Task: estimate the LDA result for HgFI (P-4m2).
Answer: hole conductivity effective mass (directional harmonic mean) 0.976 m_e

Q: What does PBEsol give for ZrSi5C6 (P3m1) (remark: doubtful)?
A: The hole conductivity effective mass (directional harmonic mean) is 0.864 m_e.

Task: estimate the PBEsol result for Nb1 O8 Sc1 Ta1 Y1 (P2) (-3.6% uniaxial strain along [001]).
Answer: hole conductivity effective mass (directional harmonic mean) 1.797 m_e, E(ε) − E(0) 10.68 meV per atom and σ (uniaxial, tension positive) -7.589 GPa

Task: estimate the PBEsol result for Cu1 Mn1 O2 (P1̄) (at 5 GPa) (remark: doubtful: the gap is so narrow that the bands may be inverted).
Answer: hole conductivity effective mass (directional harmonic mean) 1.395 m_e

Task: estimate the PBEsol result for F6 In1 Na3 (Fm3̄m) (remark: doubtful).
Answer: hole conductivity effective mass (directional harmonic mean) 2.862 m_e

Task: estimate the rSCAN result for tetragonal K₂SnCl₆ (P4/mnc) (-1.5% uniaxial strain along [001]) (remark: doubtful).
Answer: hole conductivity effective mass (directional harmonic mean) 1.525 m_e

Q: What does PBE give for F5 Li2 Na3 (R3̄m) (+3% uniaxial strain along [0001]) (remark: doubtful)?
A: The hole conductivity effective mass (directional harmonic mean) is 2.748 m_e.

Q: What does PBE+D3(BJ) give for Cd1 S1 Se1 Zn1 (P3m1) (+3.6% uniaxial strain along [0001])?
A: The hole conductivity effective mass (directional harmonic mean) is 0.220 m_e, the E(ε) − E(0) is 8.208 meV per atom and the σ (uniaxial, tension positive) is 3.261 GPa.